Computed values

The (100) facet of RhPt8Pd2 (space group C2/m, No. 12) (6.8 Å film) was studied in GGA-PBEsol, where its electronic DOS in a window of about ±0.2 eV centered on the Fermi energy equals 1.725 states/eV per atom.
Within HSE, the (100) facet of YZrBi (space group I4/mmm, No. 139) (8.5 Å film) (remark: doubtful: it includes the strain energy of another functional's geometry) is found to have a surface formation energy of 1.3 J m-2.
Within r²SCAN, the (100) facet of monoclinic NaNiO2 (7.5 Å film) is found to have a largest single-site spin moment (m_max) of 0.858 μB.
A neutral vacancy on the tantalum sublattice (V_Ta) (site 1 of 2) in Ta2MoAlN2 (space group P4/nmm, No. 129) (48-atom cell, from the pure elements) was studied in r²SCAN (remark: doubtful), where its energy of formation equals 2.6 eV.